DFT results

BaIn2O4 (P21/m, no. 11), N substitutional on O (N_O), Wyck. 2e, frac. coords [0.15, 0.25, 0.07] / r2SCAN with HSE06 band edges (remark: further charges may be stable) / charge-state transition level (3+/0) referenced to the VBM: 1.18 eV / charge-state transition level (3+/0) under the CBM: 2.52 eV / charge-state transition level (0/-) referenced to the VBM: 1.81 eV / charge-state transition level (0/-) under the CBM: 1.90 eV
ordered Mg0.125Zn0.875O (P3m1, no. 156), interstitial Zn (Zn_i) / HSE06 (remark: further charges may be stable) / charge-state transition level (2+/+) referenced to the VBM: 2.64 eV / charge-state transition level (2+/+) under the CBM: 0.18 eV / charge-state transition level (+/0) referenced to the VBM: 2.77 eV / charge-state transition level (+/0) under the CBM: 0.04 eV
wurtzite InAs (P63mc, no. 186), Se substitutional on As (Se_As) / r2SCAN+rVV10 with HSE06 band edges / charge-state transition level (+/0) referenced to the VBM: 0.46 eV / charge-state transition level (+/0) under the CBM: 0.00 eV
In2MoO4(TeO3)2 (P21/c, no. 14), Te-on-Mo antisite (Te_Mo) / HSE06 / charge-state transition level (4+/2+) referenced to the VBM: 1.18 eV / charge-state transition level (4+/2+) under the CBM: 2.73 eV / charge-state transition level (2+/0) referenced to the VBM: 1.21 eV / charge-state transition level (2+/0) under the CBM: 2.71 eV / charge-state transition level (0/2-) referenced to the VBM: 2.65 eV / charge-state transition level (0/2-) under the CBM: 1.27 eV
β-Ga2O3 (C2/m), interstitial Au / HSE06 / charge-state transition level (3+/+) referenced to the VBM: 1.09 eV / charge-state transition level (3+/+) under the CBM: 3.12 eV
ordered Ga0.75Al0.25P (P-43m, no. 215), P-on-Ga antisite (P_Ga) / r2SCAN with HSE06 band edges / charge-state transition level (2+/+) referenced to the VBM: 1.06 eV / charge-state transition level (2+/+) under the CBM: 1.23 eV / charge-state transition level (+/0) referenced to the VBM: 1.37 eV / charge-state transition level (+/0) under the CBM: 0.92 eV / charge-state transition level (0/-) referenced to the VBM: 1.95 eV / charge-state transition level (0/-) under the CBM: 0.34 eV
ZrO2 (P42/nmc), W on Zr's site / DD-RSH-CAM / charge-state transition level (3-/4-) referenced to the VBM: 5.80 eV / charge-state transition level (3-/4-) under the CBM: 0.85 eV
ordered Ga0.25Al0.75As (P-43m, no. 215), C substitutional on As (C_As) / r2SCAN with HSE06 band edges / charge-state transition level (0/-) referenced to the VBM: 0.07 eV / charge-state transition level (0/-) under the CBM: 1.82 eV
α-Si3N4 (P31c, no. 159), interstitial Cr atom (Cr_i) / r2SCAN with HSE06 band edges (remark: further charges may be stable) / charge-state transition level (2-/3-) referenced to the VBM: 5.58 eV / charge-state transition level (2-/3-) under the CBM: 0.55 eV
Ca3Al2N4 (C2/c), N on Al's site / HSE06 / charge-state transition level (-/2-) referenced to the VBM: 2.11 eV / charge-state transition level (-/2-) under the CBM: 1.64 eV
PrOBr (P4/nmm), Se on Br's site / r2SCAN+rVV10 with HSE06 band edges (remark: 4f levels left out) / charge-state transition level (0/-) referenced to the VBM: 1.85 eV / charge-state transition level (0/-) under the CBM: 3.68 eV
Rb4ThMo4O16 (C2/c, no. 15), Mo-on-Th antisite (Mo_Th) / r2SCAN with HSE06 band edges / charge-state transition level (-/2-) referenced to the VBM: 4.93 eV / charge-state transition level (-/2-) under the CBM: 0.22 eV
rhombohedral BaTiO3 (R3m), Cu on Ti's site / DD-RSH-CAM (remark: further charges may be stable) / charge-state transition level (-/2-) referenced to the VBM: 0.87 eV / charge-state transition level (-/2-) under the CBM: 4.35 eV / charge-state transition level (2-/3-) referenced to the VBM: 4.53 eV / charge-state transition level (2-/3-) under the CBM: 0.69 eV
ordered ZnTe0.5Se0.5 (Cm, no. 8), Te-on-Zn antisite (Te_Zn), at (0.24, 0, 0.75), Wyckoff 2a / r2SCAN+rVV10 with HSE06 band edges / charge-state transition level (-/2-) referenced to the VBM: 1.68 eV / charge-state transition level (-/2-) under the CBM: 0.42 eV
Sr3GaN3 (P63/m, no. 176), N monovacancy (V_N) / DD-RSH-CAM (remark: further charges may be stable) / charge-state transition level (3+/2+) referenced to the VBM: 0.15 eV / charge-state transition level (3+/2+) under the CBM: 1.59 eV / charge-state transition level (2+/+) referenced to the VBM: 0.75 eV / charge-state transition level (2+/+) under the CBM: 0.98 eV / charge-state transition level (+/0) referenced to the VBM: 1.72 eV / charge-state transition level (+/0) under the CBM: 0.02 eV
Ruddlesden-Popper K3Zn2F7, Gd substitutional on Zn (Gd_Zn) / DD-RSH-CAM (remark: further charges may be stable; 4f levels left out) / charge-state transition level (+/0) referenced to the VBM: 9.58 eV / charge-state transition level (+/0) under the CBM: 1.67 eV
Ge, S-vacancy complex (V_Ge–S_Ge) / HSE06 / charge-state transition level (+/0) referenced to the VBM: 0.02 eV / charge-state transition level (+/0) under the CBM: 0.73 eV / charge-state transition level (0/-) referenced to the VBM: 0.27 eV / charge-state transition level (0/-) under the CBM: 0.48 eV / charge-state transition level (-/2-) referenced to the VBM: 0.47 eV / charge-state transition level (-/2-) under the CBM: 0.28 eV
Tb3WO6(BO3) (P63, no. 173), Ce substitutional on Tb (Ce_Tb) / r2SCAN with HSE06 band edges (remark: further charges may be stable; 4f levels left out) / charge-state transition level (+/0) referenced to the VBM: 3.02 eV / charge-state transition level (+/0) under the CBM: 1.85 eV
SrCrO4 (I41/a), interstitial H / r2SCAN with HSE06 band edges / charge-state transition level (+/0) referenced to the VBM: 2.61 eV / charge-state transition level (+/0) under the CBM: 1.24 eV
BeCN2 (I-4m2, no. 119), P substitutional on N (P_N) / HSE06 / charge-state transition level (2+/+) referenced to the VBM: 0.79 eV / charge-state transition level (2+/+) under the CBM: 4.22 eV / charge-state transition level (+/0) referenced to the VBM: 0.98 eV / charge-state transition level (+/0) under the CBM: 4.03 eV / charge-state transition level (0/2-) referenced to the VBM: 3.37 eV / charge-state transition level (0/2-) under the CBM: 1.64 eV
SrAlF5 (P21/c, no. 14), interstitial H atom (H_i) / r2SCAN with HSE06 band edges / charge-state transition level (+/-) referenced to the VBM: 6.47 eV / charge-state transition level (+/-) under the CBM: 3.35 eV
bixbyite In2O3, Ti–Mg complex (Ti_In–Mg_In) / r²SCAN / charge-state transition level (+/0) referenced to the VBM: -0.05 eV
icosahedral boron arsenide (B6As), O substitutional on As (O_As) / r2SCAN with HSE06 band edges / charge-state transition level (+/0) referenced to the VBM: 0.72 eV / charge-state transition level (+/0) under the CBM: 2.68 eV / charge-state transition level (0/-) referenced to the VBM: 2.31 eV / charge-state transition level (0/-) under the CBM: 1.09 eV
ordered Hf0.5Zr0.5O2 (Pc, no. 7), Si–Mg complex (Si_Hf–Mg_Hf), long-range-ordered alloy / PBE0 (remark: the host may rearrange around Mg_Hf–Si_Hf(0)) / charge-state transition level (0/2-) referenced to the VBM: 2.01 eV